## Sr₂CaIrS₆ (P2₁/c)
PBEsol results
wavenumber of the lowest-lying optical phonon at the Brillouin zone centre (negative if imaginary): -44.30 cm^-1

## ordered AuIn₀.₂₅Ga₀.₂₅Al₀.₅S₂ (Amm2)
PET-OMat-S+D3(BJ) (machine-learned potential) results
wavenumber of the lowest-lying optical phonon at the Brillouin zone centre (negative if imaginary): -31.46 cm^-1

## MoPdTe4 (P21/c)
SevenNet-0 (machine-learned potential) results
wavenumber of the lowest-lying optical phonon at the Brillouin zone centre (negative if imaginary): 36.95 cm^-1

## Rb₂SCl₄ (I4/mmm)
PBEsol results
wavenumber of the lowest-lying optical phonon at the Brillouin zone centre (negative if imaginary): 33.50 cm^-1
mean electronic dielectric constant ε∞: 2.967
direction-averaged n(0): 1.723
extraordinary minus ordinary refractive index: -0.303

## Nd₂MnReSn₂ (P4̄m2)
PET-OMat-S (machine-learned potential) results
wavenumber of the lowest-lying optical phonon at the Brillouin zone centre (negative if imaginary): 46.99 cm^-1

## thallium arsenic selenide (Tl₃AsSe₃) (R3m), +2.25% [11̄00] uniaxial strain, lateral dimensions fixed
PBEsol results
wavenumber of the lowest-lying optical phonon at the Brillouin zone centre (negative if imaginary): 18.17 cm^-1

## Na3BrI2 (Imm2)
PBEsol results
wavenumber of the lowest-lying optical phonon at the Brillouin zone centre (negative if imaginary): 27.42 cm^-1
mean electronic dielectric constant ε∞: 2.578
direction-averaged n(0): 1.606

## CdBeTiSe₄ (I4̄)
PET-MAD-S 1.6 (machine-learned potential) results
wavenumber of the lowest-lying optical phonon at the Brillouin zone centre (negative if imaginary): 58.45 cm^-1

## ZnHgSe2 (P-4m2)
PBEsol+D3(BJ) results
wavenumber of the lowest-lying optical phonon at the Brillouin zone centre (negative if imaginary): 19.56 cm^-1

## Re4Fe2PdNi3 (P4mm)
MACE-MPA-0 (machine-learned potential) results
wavenumber of the lowest-lying optical phonon at the Brillouin zone centre (negative if imaginary): 62.28 cm^-1

## Hf₂Mn₃Fe (R3̄m)
SevenNet-l3i5 (machine-learned potential) results
wavenumber of the lowest-lying optical phonon at the Brillouin zone centre (negative if imaginary): 98.68 cm^-1

## Rh₈Ag (I4/mmm)
SevenNet-0 (machine-learned potential) results
remark: doubtful: it relaxed to a cell whose proportions differ from the given one's by over 8%
wavenumber of the lowest-lying optical phonon at the Brillouin zone centre (negative if imaginary): -64.73 cm^-1